Ta₄Co₇IrAl₄ (space group No. 227) (far pair) was studied in GGA-PBEsol, where its N(E) within ~0.4 eV of E_F equals 0.634 states/eV per atom, its spin polarization P close to the Fermi level equals -20.46 %, its total spin moment per cell equals 13.83 μ_B and its maximum local spin moment equals 0.986 μ_B.
Within r2SCAN0, a neutral Zn vacancy (site 1 of 5) in MgZn₅SSe₅ (space group No. 8) (36-atom cell) (remark: doubtful: the k-mesh, or the interpolation on it, may be too coarse) is found to have a calculated HOMO-LUMO gap of 0.208 eV.
A Ge atom occupying a Sb lattice site (site 3 of 3) in Sb₂Se (space group No. 164) (1 in 24) was studied in r2SCAN+D3(BJ), where its ΔE_sub equals 0.4 eV.
Within LAK, Pd₃B (space group No. 182) (remark: doubtful: it includes the strain energy of another functional's geometry) is found to have a formation enthalpy of -0.2 eV/atom.
Rh₂Co₈Pt (space group No. 12) was studied in GGA-PBEsol, where its N(E) within ~0.4 eV of E_F equals 1.299 states/eV per atom, its spin polarization P close to the Fermi level equals -35.37 % and its maximum local spin moment equals 1.751 μ_B.
Within rev-vdW-DF2, V₃SnSe₈ (space group No. 164) is found to have a formation enthalpy of -0.5 eV/atom.
The (010) surface of Co5CuAl6 (space group Cmmm) (18.2 Å film) was studied in r2SCAN meta-GGA (remark: doubtful), where its vacuum work function equals 4.7 eV.
Within r2SCAN+SOC, a Cu atom occupying an Au lattice site (5-fold site) in Sr₂Au₃AgGa₄ (space group No. 21) (1 in 9) is found to have a N(E) within ~0.4 eV of E_F of 0.428 states/eV per atom.
Mg4Zr2AgAu3Ga4 (space group Pm) was studied in GGA-PBEsol, where its volume per atom equals 19 Å³ per atom.
Within HSE06 hybrid DFT, Sn substituting for Sb in Sr2SbBr (space group R-3m) (1 in 7) (remark: doubtful: it includes the strain energy of another functional's geometry) is found to have a ΔE_sub of 2.3 eV.
the W₂Al(11-20) surface (space group No. 164) (11.1 Å film) was studied in EAM (force field), where its surface energy σ equals 1.7 J/m².
Within GGA-PBEsol, the (110) surface of MoFe2Al (space group Fm-3m) (4.1 Å film) (remark: not the ground state) is found to have a maximum local spin moment of 0.000 μ_B.
YZrGe (space group No. 129) was studied in GGA-PBEsol, where its volume per atom equals 22 Å³ per atom.
the BaIr₄Ge₆(001) surface (space group No. 121) (9.0 Å film) was studied in r2SCAN+rVV10+SOC, where its N(E) within ~0.2 eV of E_F equals 0.404 states/eV per atom.
A Pt atom occupying a Cu lattice site in Ag₅Cu (space group No. 38) (1 in 6) was studied in r2SCAN meta-GGA, where its ΔE_sub equals -0.6 eV.
Within DFT-LDA, Ta₂Nb₂Ru₅Co (space group No. 8) is found to have a N(E) within ~0.4 eV of E_F of 0.647 states/eV per atom.